When BiSb3Se3Te3 [R3m] is calculated with PBE+D3(BJ), the volume is 29 Å³/atom.

When CdHg3Zn2O6 [P3m1] (at 3 GPa) is calculated with PET-MAD-S 1.6 (machine-learned potential), the volume is 15 Å³/atom.

When Ge2SSe [R-3m] is calculated with PBEsol, the formation energy is -0.3 eV/atom.

When a nanosheet of GeSb2SeTe3 (+1% biaxial strain in its plane) is calculated with HSE06@PBE (remark: doubtful), the electron affinity is 4.4 eV.